Simulation summary

rev-vdW-DF2 gives Al(CH3)3 on Al/Rh-terminated RhAl(110) a shortest bond from adsorbate Al to surface Rh of 2.60 Å, a shortest bond from adsorbate Al to surface Al of 2.99 Å, a shortest bond from adsorbate C to surface Rh of 2.22 Å and a longest Al-C bond length within the adsorbate of 2.45 Å.